Computed values

When bis(diethylamino)silane adsorbed on a full inhibitor layer of (dimethylamino)trimethylsilane (bound by SiMe3(NMe2) → SiC5H14N* + ½ H2; 1.9 per nm²), less one molecule per cell, on Ru (0001), bare (1.57 nm² cell) is calculated with transition-state theory on rev-vdW-DF2//r2SCAN+rVV10 (remark: not checked against measurements; the inhibitors move aside, over an unknown barrier; with estimated vibrations), the Arrhenius activation energy of molecular desorption (250 °C) is 3.32 eV, the log10 of the rate constant of molecular desorption in s⁻¹ (150 °C) is -19.1, the log10 of the rate constant of molecular desorption in s⁻¹ (250 °C) is -11.5 and the log10 of the rate constant of molecular desorption in s⁻¹ (350 °C) is -6.4.
We ran r2SCAN+rVV10 on the reaction La-O + H2O → La-OH + H-O of one molecule with one La-O bond in amorphous-phase La2Si2O7 (at one 2.75 Å bond picked for a low transition state, with the attacked La bonded to 8 O, and the leaving O to 1 Si and 2 La at angles of 92° and 98° to the bond, at the transition state) (remark: a learned potential made the glass; other bonds change too; the attacked bond doesn't fully break; the product is barely a minimum) and found that its distance from the attacked La to the leaving O is 3.09 Å, its distance from the attacked La to the molecule's O is 2.85 Å, its distance from the molecule's O to the transferred H is 1.31 Å and its distance from the leaving O to the transferred H is 1.14 Å.
We ran B2GP-PLYP-D3(BJ)//ωB97X-D3(BJ) on the gas-phase dissociative ionization e⁻ + SiF3(OEt) → SiF2(OEt)⁺ + F + 2 e⁻ (remark: not checked against measurements) and found that its thermochemical threshold energy at 0 K is 14.63 eV.
We ran r2SCAN+rVV10 on a free-standing (001) film of 6 cation layers cut from anatase (I41/amd) TiO2 (2×2 cell, with 6 HF taken up on each face per 57 Å² cell) (remark: not checked against measurements; some molecules are loosely bound and turn easily; sensitive to the arrangement of H; the k-mesh can miss a band edge) and found that its ionisation energy (mean of both faces) is 7.84 eV, its electron affinity (mean of both faces) is 5.31 eV and its calculated band gap (counting any surface states) is 2.53 eV.
When a C atom (in C3H5O; bonded to 3 H and C) of reacted EtCOOH (split into C3H5O (on Ir and O) and OH (on Ir)) on (2×2)-O_fcc/Ir(111) at θ_O = 0.25 (coverage 0.98 per nm²) is calculated with r2SCAN ΔSCF on r2SCAN+rVV10 geometries (remark: not checked against measurements; other products may be lower), the initial-state part of the C 1s shift (relative to C bonded to 3 H and C in gaseous EtCOOH, after adding the adsorbate-free surface's work function) is 0.56 eV.
When the elementary step Al(C2H5)Cl2* → Al(C2H5)Cl* + Cl* at the Al/Ni-terminated (110) surface of NiAl is calculated with rev-vdW-DF2 (remark: this method missed its lab check; the saddle has no imaginary mode on a rigid slab), the activation barrier from the adsorbed reactant is 0.37 eV and the energy of the transition state relative to the gas-phase reactant is -1.27 eV.
When interstitial O at the asymmetric 33.6° grain boundary (-2 -13 5)/(-3 -3 2) (Σ33) in bcc Mo (site ranked 18 of 90 from the most stable by a learned potential, 0.72 solute atoms per nm²) is calculated with r2SCAN (remark: not checked against measurements), the segregation energy from its most stable site in bulk Mo (negative if bound) is -2.03 eV.
We ran r2SCAN+rVV10 on antipolar orthorhombic (Pbca) ZrO2 with Ga on 12.5% of the cation sites and Nb on 12.5% of the cation sites (stress-free, one quasi-random Zr24Ga4Nb4O64 cell) (remark: not checked against measurements) and found that its shortest edge of the pseudocubic cell is 4.977 Å, its middle edge of the pseudocubic cell is 5.043 Å and its longest edge of the pseudocubic cell is 5.201 Å.
We ran PBEsol ΔSCF on r2SCAN+rVV10 geometries on a Cl atom (bonded to Al, and to Zn of the surface) of intact adsorbed AlMe2Cl on bare a-InGaZnO4 (coverage 0.86 per nm²) (remark: not checked against measurements; one small patch, and a learned potential made the glass; at best metastable, as a reacted form is lower) and found that its core-level Cl 2p3/2 binding-energy shift (relative to Cl bonded to Al in gaseous AlMe2Cl) is -0.25 eV.
When a vacancy on the Al sublattice (V(Al)) in cubic AlSc (Pm-3m) is calculated with PBEsol + dilute-defect thermodynamics (remark: not checked against measurements), the effective formation energy at low temperature (stoichiometric crystal) is 1.00 eV.
When a substitutional As impurity at a lattice site 2.2 Å beneath the (0001) surface of Ti is calculated with r2SCAN+rVV10 on rescaled rev-vdW-DF2 geometries (remark: the same calculation in rev-vdW-DF2 missed its lab check on pure metals; magnetic, but relaxed without spin), the substitution energy (As taken from gaseous AsH3 minus 3/2 H2, Ti returned to solid Ti) is -2.33 eV and the segregation energy (from the like site 4.5 Å deep, negative if this site is favored) is 0.32 eV.
We ran r2SCAN+rVV10 on rescaled r2SCAN geometries on an interstitial I atom (I(i)) in tetragonal Al2Cu (I4/mcm) (another low site, I takes a site of Al and pushes that atom out, I next to 4 Cu and 12 Al, host Al displaced off the lattice sites, 0.18 Å from the nearest ideal Al site) (remark: not checked against measurements; the small cell strains the interstitial, raising its energy) and found that its relative energy (above r2SCAN's most stable site, which has I next to 8 Al and 4 Cu, host Al displaced off the lattice sites; without zero-point energy) is 0.02 eV.
We ran binary-encounter-Bethe (BEB) theory on Hartree-Fock orbitals with an ωB97M-V threshold on gaseous ZnEt(NiPr2) (name: (diisopropylamido)(ethyl)zinc) (remark: not checked against measurements) and found that its total electron-impact ionization cross section at 50 eV is 24.6 Å², its total electron-impact ionization cross section at 70 eV is 26.3 Å², its total electron-impact ionization cross section at 100 eV is 25.8 Å², its total electron-impact ionization cross section at 200 eV is 20.9 Å², its total electron-impact ionization cross section at 500 eV is 12.6 Å² and its total electron-impact ionization cross section at 1000 eV is 7.76 Å².
When the reaction Ti(CH3CH(CH3)O)3(CH3C(CH3)O)* → Ti(CH3CH(CH3)O)3* + CH3C(CH3)O* on Al-terminated γ-TiAl(110) is calculated with harmonic transition-state theory on r2SCAN+rVV10//rev-vdW-DF2 (remark: the same calculation in rev-vdW-DF2 missed its lab check on barriers; the barrier may be too low, as DFT didn't follow the whole path; the slab's lower magnetic state isn't used), the log10 of the forward rate constant in s⁻¹ (200 °C) is 0.9, the log10 of the forward rate constant in s⁻¹ (300 °C) is 3.2, the log10 of the forward rate constant in s⁻¹ (400 °C) is 4.7 and the log10 of the backward rate constant in s⁻¹ (300 °C, per site at unit coverages) is 2.2.
We ran HSE06 on r2SCAN geometries on an In atom (neighbours O at 2.08, 2.13, 2.15, 2.24 and 2.26 Å; nearest metal Zn at 3.05 Å; 5.62 Å from the defect) at an O vacancy (charge +1; the missing O was bonded to 2 In and 2 Zn; nearest metals In at 2.0 Å, Zn at 2.2 Å, Zn at 2.6 Å, In at 3.2 Å and In at 3.5 Å) in non-crystalline In–Ga–Zn oxide with [In]:[Ga]:[Zn] = 4:2:3 (remark: not checked against measurements; a learned potential made the glass; it may ionize in a larger cell; this method's Ga and In couplings were 30 to 70% too small in two measured radicals; the isotropic part lacks core polarization; this form is never the stable one in HSE06) and found that its isotropic ¹¹⁵In hyperfine coupling is 413 MHz, its principal ¹¹⁵In hyperfine value (smallest in size) is 401 MHz, its principal ¹¹⁵In hyperfine value (middle in size) is 402 MHz and its principal ¹¹⁵In hyperfine value (largest in size) is 437 MHz.
We ran scalar-relativistic PBE0 on the isolated neutral C–Y diatomic system (lowest electronic state found, classical scattering by the repulsive part of the potential, by centre-of-mass energy) (remark: not checked against measurements) and found that its momentum-transfer cross section (at 100 eV) is 2.48 Å², its momentum-transfer cross section (at 300 eV) is 1.45 Å², its momentum-transfer cross section (at 1000 eV) is 0.662 Å² and its momentum-transfer cross section (at 3000 eV) is 0.285 Å².
We ran optB88-vdW//rev-vdW-DF2 on SiCl3N(C(CH3)(NCH3))(CH3) adsorbed on Si-terminated IrSi(011) (axes b < a < c) (remark: the same calculation in rev-vdW-DF2 missed its lab check on binding energies; a lower, chelated state may have been missed) and found that its harmonic free energy of adsorption at 10 Pa (200 °C) is 0.06 eV, its harmonic free energy of adsorption at 10 Pa (300 °C) is 0.38 eV and its harmonic free energy of adsorption at 10 Pa (400 °C) is 0.69 eV.
When the gas-phase reaction GaH2(hmds) → GaH2 + hmds (hmds: bis(trimethylsilyl)amido) is calculated with ωB97M(2)//PBE0-D3(BJ) (remark: not checked against measurements), the bond dissociation enthalpy at 298 K is 413.4 kJ/mol.
We ran HSE06 on the ferroelectric orthorhombic phase of HfO2 with 12.5% Ce on cation sites, the dopants in a cluster of adjacent sites (stress-free, Hf28Ce4O64 cell) (remark: not checked against measurements) and found that its lattice constant a is 5.283 Å, its lattice constant b is 5.086 Å and its lattice constant c is 5.117 Å.
We ran r2SCAN with semicore states on an O atom (bonded to 3 In and 1 Ga at 1.95 to 2.30 Å) in amorphous In-Ga mixed oxide with a molar In-to-Ga ratio of 3:1 (defect-free, quenched sample 4) (remark: such values missed their lab check; a learned potential made the glass) and found that its quadrupole coupling C_Q of ¹⁷O is -2.17 MHz.
We ran rev-vdW-DF2 on pseudomorphic Pt/Al(100) (remark: the same calculation in r2SCAN+rVV10 missed its lab check on wetting) and found that its energy per atom to add monolayer 1 from the unstrained bulk metal (negative if it wets) is -1.07 eV, its energy per atom to add monolayer 2 from the unstrained bulk metal is 0.48 eV, its energy per atom to add monolayer 3 from the unstrained bulk metal is 0.09 eV, its change in surface energy from the first monolayer, against the bulk metal is -2.10 J/m² and its energy per atom to bury the first monolayer under the substrate's top layer is -0.45 eV.
We ran rev-vdW-DF2 on the SiClCH3/W(110) adsorption system (remark: this method missed its lab check; some starts fell apart, so it may be short-lived) and found that its formation energy (against CH4(g), SiH4(g), HCl(g) and H2(g)) is -1.91 eV.
We ran HSE06 + one-dimensional multiphonon theory on Zn replacing Si (Zn(Si)) in β-N4Si3 (net spin 1 μB at charge +1 and 2 μB at charge 0) (remark: the spin is unsure; a lower electronic state was found; one vibration describes it poorly; other routes probably dominate; such values missed their lab check badly, and real capture can be far faster) and found that its direct multiphonon capture cross-section at 300 K (electron capture at charge +1) is 2e-20 cm², its direct multiphonon capture cross-section at 150 K (electron capture at charge +1) is 3.1e-20 cm², its direct multiphonon capture cross-section at 450 K (electron capture at charge +1) is 2.1e-20 cm², its direct multiphonon capture coefficient at 300 K (electron capture at charge +1) is 2.7e-13 cm³/s and its activation energy of the capture cross-section near 300 K (electron capture at charge +1) is -0.01 eV.
We ran rev-vdW-DF2//r2SCAN+rVV10 on the reaction PH3(g) + H* → PH2* + H2(g) (exchange with a surface group; the two bonds swap partners) at a surface Si atom on Si(111):H (1.15 nm² cell) (remark: not checked against measurements) and found that its activation barrier (from the adsorbed state) is 1.98 eV, its transition-state energy (relative to the separated reactants) is 1.85 eV, its reverse barrier (from the adsorbed products) is 2.23 eV and its overall barrier (largest rise from any state to a later one, desorption included) is 1.98 eV.
When a Zn atom (bonded to 3 O at 1.86 to 1.98 Å) in amorphous Ga-Zn oxide (Ga:Zn = 2:1) (defect-free, quenched sample 1) is calculated with r2SCAN (remark: such values missed their lab check; a learned potential made the glass), the quadrupole coupling C_Q of ⁶⁷Zn is 46.0 MHz and the field-gradient asymmetry η is 0.86.
When an O atom (bonded to 1 Ga and 2 Zn; 2.37 Å from the defect) at interstitial H (charge -1; as H on metal; nearest metals In at 1.7 Å, Zn at 2.3 Å, Ga at 3.0 Å, In at 3.4 Å and In at 3.4 Å) in non-crystalline In–Ga–Zn oxide with [In]:[Ga]:[Zn] = 2:1:1 is calculated with HSE06 on r2SCAN geometries (remark: such values missed their lab check; a learned potential made the glass; usually not the lowest form at this charge), the quadrupole coupling C_Q of ¹⁷O is 6.49 MHz.
We ran r2SCAN+rVV10//PBE0-D3(BJ) on the gas-phase reaction SiH3I → SiH2I + H (remark: not checked against measurements) and found that its reaction enthalpy at 298 K is 355.3 kJ/mol.
When gaseous Zr(NMe2)3(Me-amd) (Me-amd: N,N'-dimethylacetamidinato) is calculated with PBE0-D3(BJ), the shortest Zr-N distance (centre to ligand) is 2.034 Å, the longest Zr-N distance (centre to ligand) is 2.320 Å, the intrinsic atomic orbital charge on the central Zr is 1.41 e and the Bader charge on the central Zr is 2.45 e.
When one Ar atom in a-SiCN:H with 39 at.% H (modeled as Si36N22C28H54) (at one cell's lowest site, centred 2.74 Å from the nearest atom of the undisturbed glass, closest contact Ar to H 2.75 Å) is calculated with r2SCAN+rVV10 (remark: not checked against measurements; the glass is a bond-switching model), the solution energy (from the free gas, negative if bound) is -0.24 eV and the zero-point correction to the solution energy is 0.01 eV.
When the reaction CH3* + H* → CH4(g) (recombinative desorption) at two neighbouring top atoms (Sc-CH3 and Ga-H) on GaN(0001) with co-adsorbed H on surrounding sites (H on three top atoms in four, 1.05 nm² cell) is calculated with ωB97M-V//r2SCAN+rVV10 (remark: not checked against measurements), the reaction energy (to the separated products) is 1.12 eV.
When a (110) slab in vacuum with 10 cation layers cleaved from bulk rock-salt AlN (space group Fm-3m) (bare) is calculated with r2SCAN+rVV10 (remark: not checked against measurements), the mean bond length of N bound to 4 cations (at the surface) is 1.97 Å and the mean Bader charge of N bound to 4 cations (at the surface) is -2.27 e.
We ran r2SCAN on one Ca interstitial in carbon-doped oxide (SiCOH) with one in four bridges being CH2 (charge 0, mean over cells' lowest sites) (remark: not checked against measurements; the glass is a bond-switching model) and found that its solution energy (against bulk Ca) is -0.11 eV and its solution energy (against a free Ca atom) is -2.21 eV.